formula	system	method	remark	result
gaseous AlH3(OH2)	name: aquatrihydridoaluminium	ωB97M-V//ωB97X-D3(BJ)	not checked against measurements; the ion is at best metastable; a dipole-bound anion wouldn't show in this basis	adiabatic electron affinity for forming the anion as weakly bound fragments -0.11 eV
gaseous CH3SiClSiCl2CH3	-	ωB97M-V//ωB97X-D3(BJ)	not checked against measurements	electron affinity (adiabatic) 2.40 eV
gaseous Mo(O)H2	name: dihydridooxomolybdenum	r2SCAN-D4//ωB97X-D3(BJ)	not checked against measurements; a ground state's spin is unsure	electron affinity (adiabatic) 1.31 eV; vertical detachment energy of the anion 1.31 eV
gaseous BCl(OPh)	name: chloro(phenoxo)boron	ωB97M-V//ωB97X-D3(BJ)	not checked against measurements	electron affinity (adiabatic) 1.26 eV